Computed values

- ordered Ga₀.₅Al₀.₅Te [P3m1, no. 156], nanosheet, N = 2 layers: PBE+D3(BJ) ionization potential 5.2 eV
- 3R-MoS₂, nanosheet, N = 2 layers: r2SCAN+D3(BJ)-ATM (remark: doubtful) electron affinity 4.4 eV [observed: MoS2 (P63/mmc): electron affinity 4 eV]
- Ca2Pb3Sn3 [P-4m2]: PET-OMat-S (machine-learned potential) formation energy -0.3 eV/atom
- NbHf₅C₂N₄ [P-3m1, no. 164]: revPBE density of states within about 0.4 eV of the Fermi level 0.290 states/eV per atom
- NbV3O8 [Cmmm], neutral O interstitial, 24-atom cell: r2SCAN+rVV10 density of states within about 0.4 eV of the Fermi level 0.197 states/eV per atom, spin polarisation near the Fermi level 95.84 %, net spin moment of the cell 6 μB, largest spin moment on one atom 1.255 μB
- SnSi₂Ge₃ [P3m1, no. 156], neutral tin on the germanium site (next to 1 Si and 3 Sn), supercell of 24 atoms: PBEsol mean outward shift of the defect site's first shell of neighbours 0.124 Å, largest shift of a host atom 0.181 Å
- Sn₃GeS₂Se₆ [P-3m1, no. 164], neutral hydrogen at an interstitial site, supercell of 36 atoms: PBE+D3(BJ) (remark: doubtful) net spin moment of the cell 0.356 μB, largest spin moment on one atom 0.067 μB
- BiNa₂SbO₆ [R3, no. 146]: PBE (remark: doubtful) hole mass (harmonic mean over directions) 6.540 m_e
- Al₃GaAs₃Sb(010) slab [Cm, no. 8], 4.1 Å thick film: PBE0@PBE computed band gap 3.0 eV
- ordered Sn₀.₂Si₀.₈C [P3m1, no. 156], boron on the carbon site (site 1 of 5), 20% B doping: mBJ (remark: doubtful) net spin moment of the cell 0.322 μB, largest spin moment on one atom 0.107 μB
- PdSeS(001) slab [P2₁/c, no. 14], 11.4 Å thick film: PET-OMAD-S (machine-learned potential) surface energy 0.7 J/m2
- Al₄GeO₈(001) slab [C2/m, no. 12], 7.6 Å thick film: MACE-MPA-0 (machine-learned potential) surface energy 1.1 J/m2
- ordered In₁.₅Al₀.₅O₃ [R3, no. 146]: PBE0@PBE computed band gap 4.1 eV
- NbTa₂C₃ [C2/m, no. 12], phosphorus on the carbon site (site 2 of 2), on 1 of 15 sublattice sites: PBEsol substitution energy 1.6 eV
- ordered K₀.₅Na₀.₅ [Pm-3m, no. 221]: WC density of states within about 0.4 eV of the Fermi level 0.590 states/eV per atom
- Co₅IrMoW [Amm2, no. 38]: LDA density of states within about 0.4 eV of the Fermi level 0.982 states/eV per atom, largest spin moment on one atom 0.000 μB